Computed values

MGGAC predicts that SrPbZnO$_2$ICl (space group No. 8) has a CBM effective mass of 1.00 m₀.